When the reaction O-H* + Si2H6 → O-SiH2(SiH3)* + H2 on amorphous Al2O3 with 7.2 OH per 100 Å² of surface (1.11 nm² periodic slab, gas held at 10 Pa) is calculated with transition-state theory on r2SCAN+rVV10 (remark: this method missed its lab check on sticking probabilities; includes a surface proton's move; one patch of a glass that a learned potential made; the slab has a lower form; with estimated vibrations), the log10(r_net / s⁻¹) per site at 150 °C, competing reactions neglected is -5.0, the log10(r_net / s⁻¹) per site at 250 °C, competing reactions neglected is -4.2, the log10(r_net / s⁻¹) per site at 350 °C, competing reactions neglected is -3.6 and the log10(r_net / s⁻¹) per site at 450 °C, competing reactions neglected is -3.2.

We ran HSE06-D3(BJ)//r2SCAN+rVV10 on the reaction O-H* + MoCp2H2 → O-MoH(C5H5)2* + H2 (MoCp2H2 = bis(cyclopentadienyl)dihydridomolybdenum) on OH/NH-covered β-Si3N4(0001), with 6.0 OH nm⁻² and 6.0 NH nm⁻² (1.50 nm² periodic slab model) (remark: not checked against measurements; the slab has a lower form) and found that its energy of the adsorbed products relative to the separated reactants is -0.51 eV, its overall reaction energy, separated reactants to separated products is -0.42 eV and its byproduct desorption energy, E_des is 0.09 eV.

When polar orthorhombic (Pca21) Hf0.5Zr0.5O2 with Lu on 12.5% of the cation sites and Nb on 12.5% of the cation sites (stress-free, one quasi-random Hf12Zr12Lu4Nb4O64 cell, lowest unconstrained path found for polarization reversal in 32 formula units) is calculated with DFT-PBEsol (remark: not checked against measurements), the switching barrier Eb is 33.6 meV per formula unit.

When a surface Ni atom (bonded to 6 Al and 4 Ni, and to Cl of the adsorbate; 0.2 Å below the adsorbate-free surface's top heavy atom; one of 3 alike) beside reacted WCl6 (split into Cl4W (on Al and Ni) and 2 × Cl (on Al and Ni)) on clean (110)-oriented NiAl surface (adsorbate coverage of 1.08 per nm²) is calculated with PBEsol ΔSCF on r2SCAN+rVV10 geometries (remark: its lab check passed, but had no case like this; other products may be lower), the binding energy Eb of the nickel 2p3/2 level with respect to the Fermi energy after calibration to one experimental line is 852.55 eV and the Ni 2p3/2 binding energy shift relative to the substrate peak is -0.32 eV.

We ran r2SCAN+rVV10 on Co_3 on monolayer h-BN (most stable 3D or vertical isomer) and found that its r_min(Co-Co) within the cluster is 2.25 Å, its shortest bond length to surface B is 2.27 Å, its overall charge state of the cluster from Bader charge analysis is 0.12 e, its Σm_Hirshfeld over the cluster atoms (spin only) is 6.9 μ_B and its adhesion energy relative to the free cluster frozen in its supported geometry (positive = bound) is 1.16 eV.

When an O atom (bonded to 3 In at 2.05 to 2.34 Å) in a-InGaZnO4 (cooling rate 3 K/ps) (pristine structure from quench run 4) is calculated with DFT-r2SCAN (remark: such values missed their lab check; a learned potential made the glass), the oxygen-17 quadrupolar coupling C_Q is 3.52 MHz and the ηQ is 0.48.

When the reaction Al(N(CH3)2)3* + TiI4* → Al(N(CH3)2)3I* + TiI3* on Al-terminated γ-TiAl(110) is calculated with rev-vdW-DF2 (remark: this method puts whole depositions too far uphill; an adsorbed state has a lower form, perhaps behind a barrier), the reaction energy with each species adsorbed separately is -1.31 eV.

When an O atom (bonded to 1 Ga and 2 Zn; 3.05 Å from the defect) at an O vacancy holding one H (charge +1; as H on metal; the missing O was bonded to 2 In and 2 Zn; nearest metals Zn at 1.9 Å, In at 2.1 Å, In at 2.5 Å, Zn at 3.0 Å and Ga at 3.4 Å) in In-Ga-Zn oxide (amorphous, 1:1:2 metal atomic ratio) is calculated with HSE06 on r2SCAN geometries (remark: such values missed their lab check; a learned potential made the glass), the oxygen-17 quadrupolar coupling C_Q is 5.34 MHz.

We ran rev-vdW-DF2 on MoO(OH)Br2* → MoOBr2* + OH* on Mo(110) (remark: this method missed its lab check; further bonds break past the saddle) and found that its activation barrier relative to the adsorbed reactant is 0.91 eV.

We ran r2SCAN-D4//ωB97X-D3(BJ) on the gas-phase ion-pair formation e⁻ + AlH(PH3) → Al(PH3)⁺ + H⁻ + e⁻ (remark: not checked against measurements) and found that its 0 K thermochemical threshold energy is 7.80 eV.

We ran harmonic transition-state theory on rev-vdW-DF2 on the reaction SiClI2* → SiClI* + I* on Si-terminated C49-TiSi2(021) (axes a < c < b) (remark: this method missed its lab check on barriers; the barrier may be far too high, as the path may not begin at the reactant's lowest pose) and found that its log₁₀(k_−1/s⁻¹), reverse step, per site with θ = 1 for each reacting adsorbate, T = 300 °C is 3.5.

When Pca2₁ Hf0.5Zr0.5O2 (film orientation (111), biaxial strain -2%, one Hf16Zr16O64 SQS, switching path: uniform, polar ↔ spacer layer swap) is calculated with DFT-PBEsol (remark: the same calculation in r2SCAN+rVV10 missed its lab check; real films switch at far lower fields), the intrinsic coercive field from the maximum slope of the switching path, forward is 11.5 MV/cm and the theoretical intrinsic coercivity from the steepest slope of the polarization-reversal path, backward is 11.1 MV/cm.

When the step along [3-31] on the (110) surface of molybdenum silicide MoSi2 (C11b structure, unreconstructed, one layer high, from the vicinal (3 2 -3) surface with terraces 5.6 Å wide) is calculated with DFT-PBEsol (remark: such dipoles came out smaller than the few measured ones), the dipole moment per step-edge period μ_step (positive for a work function decrease) is -0.047 D.

When V_O defect in the interface region of a-Al2O3 on a-In3GaZn2O8 (mixed Ga/Zn coordination (2 Ga, 1 Zn), 2.3 Å inside a-In3GaZn2O8 from interface 1, EF at the top of the a-In3GaZn2O8 valence band, μ set by molecular O2) is calculated with DFT-HSE06 (remark: one site in one model; not converged with the cell's size; not checked against measurements), the formation energy (q = +1) is 1.62 eV.

We ran transition-state theory with Eckart tunneling on r2SCAN-D4//ωB97X-D3(BJ) on the gas-phase ligand-exchange reaction SnCl4 + SiH2Cl2 → SnHCl3 + SiHCl3 (remark: not checked against measurements) and found that its log10(k∞/cm³ molecule⁻¹ s⁻¹) at 100 °C is -31.2, its log10(k∞/cm³ molecule⁻¹ s⁻¹) at 200 °C is -27.7, its log10(k∞/cm³ molecule⁻¹ s⁻¹) at 300 °C is -25.5 and its log10(k∞/cm³ molecule⁻¹ s⁻¹) at 400 °C is -23.9.

We ran PBEsol ΔSCF on r2SCAN geometries on an oxygen divacancy in hafnium zirconium oxide HfZrO4 (Pc, monoclinic) (polar orthorhombic phase, Hf and Zr in alternate (001) planes, charge +2, on the O site with 2 Hf at 2.04 to 2.13 Å and 1 Zr at 2.17 Å and the O site with 2 Hf at 2.12 to 2.24 Å and 2 Zr at 2.15 to 2.26 Å, atom: Zr with 6 O at 2.04 to 2.24 Å, 2.2 Å from the defect) (remark: such values missed their lab check, which had only other elements) and found that its Zr 3d XPS chemical shift relative to the defect-free host is -0.79 eV.